First-principles data

KAsH in C2/m by r2SCAN meta-GGA => average net Bader charge per K atom 0.79 e, average net Bader charge per As atom -0.43 e, average net Bader charge per H atom -0.36 e
PdZn₃ in I4/mmm by r2SCAN meta-GGA => average net Bader charge per Pd atom -0.68 e, average net Bader charge per Zn atom 0.23 e